{"formula": "wurtzite ZnO(10-10) (initially clean) at a coverage of 1.5 HCl/nm²", "case": "1.34 nm² cell", "xc": "r2SCAN+rVV10", "number of back bonds broken in the simulation cell": 0.0}
{"formula": "O-site F in amorphous Ga-Zn mixed oxide ([Ga]:[Zn] = 2:1)", "case": "at an O site originally bonded to Ga at 1.81 Å, Ga at 1.88 Å, Zn at 1.99 Å", "xc": "HISS", "remark": "a learned potential made the glass; not checked against measurements; one site in one model", "energy change on filling the oxygen vacancy from ½F2 (charge 0 before and +1 after, Fermi level at the conduction band edge, negative if favourable) [eV]": -3.54, "energy change on filling the oxygen vacancy from ½F2 (charge +2 before and +1 after, Fermi level at the conduction band edge, negative if favourable) [eV]": -4.35}
{"formula": "Si3Y5", "sg": "#193", "case": "r2SCAN structure", "xc": "HSE06 + Boltzmann transport with a constant mean free path", "remark": "the same calculation in r2SCAN missed its lab check", "normal Hall coefficient at 295 K (low field along a, negative for n-type conduction) [×10⁻¹⁰ m³/C]": -9.89, "ordinary Hall coefficient R0 in the low-field limit (T = 295 K, H ∥ c, negative for electrons) [×10⁻¹⁰ m³/C]": -28.6, "ordinary RH at 295 K (low-field limit, directional average, negative if electron-like) [×10⁻¹⁰ m³/C]": -16.1}
{"formula": "an isolated pair of neutral Sn and La atoms", "case": "lowest electronic state found, relative to the separate atoms", "xc": "scalar-relativistic ωB97M-V", "remark": "not checked against measurements", "interaction energy at a separation of 2.4 Å [eV]": -0.996, "interaction energy at a separation of 2.6 Å [eV]": -1.672}
{"formula": "tetragonal OSn", "case": "interstitial titanium", "xc": "hybrid DFT (HSE06)", "remark": "a lower state may be missing; a further charge may be stable; this method missed its lab check", "lowest stable defect charge state [e]": 0.00}
{"formula": "isolated Rh atom on a suspended pristine InSe monolayer", "case": "where it lands, in a periodic sheet of 64 atoms", "xc": "HSE06+rVV10 on r2SCAN+rVV10 geometries", "highest occupied level relative to vacuum on the atom side [eV]": -6.19, "E_LUMO − E_vac (atom side) [eV]": -4.32}
{"formula": "the aqueous equilibrium [PbF3]⁻ + F⁻ + H2O ⇌ [PbF4(H2O)]²⁻", "xc": "ωB97M-V/SMD//B3LYP-D4 with 12 explicit outer waters", "remark": "this method missed its lab check; the method's mean absolute error on like measurements is 1.8 log units", "log₁₀ K_bind (25 °C)": -1.8, "standard free energy of reaction (ΔG°_r, 25 °C) [kJ/mol]": 10.4}
{"formula": "reaction IrCl(CO)3(g) + Al(CH3)3(g) + 1/2 H2(g) → Ir(s) + Al(CH3)2Cl(g) + 3 CO(g) + CH4(g)", "xc": "RPBE//rev-vdW-DF2", "remark": "this method missed its lab check, putting depositions too far uphill", "reaction energy (electronic) [eV]": 0.18, "Gibbs free energy of reaction at 200 °C and 1 bar partial pressure of each gas [eV]": -1.44, "Gibbs free energy of reaction at 300 °C and 1 bar partial pressure of each gas [eV]": -1.77, "Gibbs free energy of reaction at 400 °C and 1 bar partial pressure of each gas [eV]": -2.08}
{"formula": "CHC* → C2* + H* on Ni(111)", "xc": "harmonic transition-state theory on rev-vdW-DF2", "remark": "this method missed its lab check on barriers", "log₁₀ of the forward rate constant kf (s⁻¹) at 200 °C": 1.0, "log₁₀ of the forward rate constant kf (s⁻¹) at 300 °C": 3.1, "log₁₀ of the forward rate constant kf (s⁻¹) at 400 °C": 4.7, "log10 of the reverse rate constant in s⁻¹ at 300 °C, per site at unit coverages": 6.9}
{"formula": "the gas-phase dissociative electron attachment e⁻ + GaCl2(OCH2CF3) → GaCl2⁻ + OCH2CF3", "xc": "ωB97M-V//ωB97X-D3(BJ)", "remark": "not checked against measurements", "thermochemical threshold at 0 K [eV]": 0.63}
{"formula": "tetragonal GeO2", "case": "yttrium incorporated on the germanium sublattice, charge -1", "xc": "DFT (r2SCAN)", "mean QTAIM charge q(O) of 6 atoms 2.1 Å from the centre of the defect [e]": -1.33, "mean QTAIM charge q(Ge) of 2 atoms 2.9 Å from the centre of the defect [e]": 2.60, "mean QTAIM charge q(O) of 4 atoms 3.3 Å from the centre of the defect [e]": -1.30, "mean QTAIM charge q(Ge) of 3 atoms 3.5 Å from the centre of the defect [e]": 2.59}
{"formula": "parallel-plate capacitor of wurtzite-type Al0.67Sc0.33N(0001) with both Pt(111) plates grounded", "case": "8 cation planes thick, ordered alloy with zigzag chains of the rarer cation, fcc Pt strained to fit the film, abrupt single-domain model, with 1/3 N added for each outermost cation at its top interface, at the bottom electrode", "xc": "spin-polarized r2SCAN+rVV10 on geometries relaxed without spin", "remark": "the same calculation in r2SCAN+rVV10 missed its lab check; includes any change in the interface's bonding", "n-type Schottky barrier for P away from the electrode relative to P toward it [eV]": -0.31}